Simulation summary

At the harmonic transition-state theory on RPBE//rev-vdW-DF2 level, NH3* → NH2* + H* on Ir(111) already carrying 1.9 × 10¹⁴ CH2CHCH2/cm² (1.03 nm² cell) shows a log10 of the rate constant of the forward reaction in s⁻¹ at 200 °C of 1.5, a log10 of the rate constant of the forward reaction in s⁻¹ at 300 °C of 3.5, a log10 of the rate constant of the forward reaction in s⁻¹ at 400 °C of 4.8 and a common logarithm of the rate constant of the back reaction in s⁻¹ per site, at 300 °C and unit coverages of 6.6.